| formula | space group | case | functional | remark | result |
|---|---|---|---|---|---|
| amorphous SiO2 bearing 4.1 OH groups per square nanometer | - | surface O atom (bonded to 2 Si, and to Al of the adsorbate; 0.7 Å below the adsorbate-free surface's top heavy atom) beside reacted AlMe3 (split into C2H6Al (on O) and CH3 (on Si)), coverage = 0.69/nm2 | r²SCAN on r²SCAN+rVV10 geometries | one small patch, and a learned potential made the glass; the surface is metastable, as it has a lower form; other products may be lower | ground-state q_Bader(O) -1.66 e; atoms-in-molecules (AIM) charge on O with the core vacancy present and its charge counted -0.96 e |
| clean (0001) face of Al2O3 in the alpha phase | - | surface O atom (bonded to 3 Al, and to Al of the adsorbate; level with the adsorbate-free surface's top heavy atom; one of 3 alike) beside reacted AlMe3 (split into CH3Al (on O) and 2 × CH3 (on Al)), coverage = 0.73/nm2 | r²SCAN on r²SCAN+rVV10 geometries | other products may be lower | ground-state q_Bader(O) -1.70 e; atoms-in-molecules (AIM) charge on O with the core vacancy present and its charge counted -0.98 e; range of initial-state O 1s core-level shifts among like atoms (max − min) 0.24 eV |
| bare w-ZnO(10-10) | - | surface O atom (bonded to 3 Zn, and to Mo of the adsorbate; 0.1 Å above the adsorbate-free surface's top heavy atom; O-Zn 2.08 to 2.12 Å, O-adsorbate Mo 1.96 Å) beside the adsorbed product of the step MoO2Cl2 → MoO2Cl* + Cl*, coverage = 0.75/nm2 | r²SCAN on r²SCAN+rVV10 geometries | the product may have lower forms | ground-state q_Bader(O) -1.20 e; atoms-in-molecules (AIM) charge on O with the core vacancy present and its charge counted -0.78 e |
| hydroxylated monoclinic HfO2(-111), with 2.3 terminal OH and 2.3 bridging OH per nm² | - | surface O atom (bonded to H and Hf, and to Mg of the adsorbate; accepting an H bond from O; 0.2 Å above the adsorbate-free surface's top heavy atom) beside intact adsorbed MgCp2, coverage 0.76 per nm² | r²SCAN on r²SCAN+rVV10 geometries | partly dissociated, with a bond stretched by over 18% | ground-state q_Bader(O) -1.35 e; atoms-in-molecules (AIM) charge on O with the core vacancy present and its charge counted -0.85 e |
| monoclinic ZrO2 | P21/c | C on O's site next to N on O's site, charge +1, on the O site with 3 Zr at 2.05 to 2.16 Å | r2SCAN | - | Bader atomic charge at a single O site (distance to defect centre: 3.0 Å) -1.34 e; Bader atomic charge at a single Zr site (distance to defect centre: 3.1 Å) 2.62 e; Bader atomic charge at a single O site (distance to defect centre: 3.2 Å) -1.29 e; Bader atomic charge at a single O site (distance to defect centre: 3.4 Å) -1.36 e; Bader atomic charge at a single O site (distance to defect centre: 3.5 Å) -1.31 e; Bader atomic charge at a single O site (distance to defect centre: 3.6 Å) -1.31 e |
| monoclinic HfO2(010) sandwiched between TiN(001) electrodes with an excess of 7.5 O atoms/nm² | - | O atom (bonded to 1 Si at 1.73 Å and 3 Hf at 2.26 to 2.27 Å; bonded to the added Si; 4.4 Å into the monoclinic HfO2(010) from the electrode's outer plane) at Si on Hf's site (3.4 Å into the monoclinic HfO2(010) from the electrode's outer plane) in a stack | r2SCAN | one small model of the interface | q_Bader(O) in the ground state -1.53 e; electron gain on the core-hole atom in bands within about 1 eV of the Fermi level 0.00 |
| monoclinic Ga2O3 | - | O vacancy complexed with Mg replacing Ga, charge state -1, O site with 3 Ga neighbours at 1.84–1.94 Å and Ga site with 6 O neighbours at 1.94–2.07 Å | r2SCAN | the vacancy's electrons may be shared out unevenly | O Bader charge (mean of 2 atoms, 3.7 Å from defect centre) -1.30 e; O Bader charge (mean of 2 atoms, 3.8 Å from defect centre) -1.31 e |
| GaInO4Zn | P2/m, No. 10 | Zn on the Ga site complexed with Sn replacing In, Ga and Zn ordered in rows, charge 0, on the In site with 6 O at 2.17 to 2.23 Å, atom: O with 1 Zn at 2.07 Å, 1 Sn at 2.09 Å and 2 In at 2.21 Å, 2.1 Å from the defect | r2SCAN | - | O Bader charge q (ground state) -1.29 e; shift in the QTAIM atomic charge of O from its value in the defect-free crystal 0.01 e |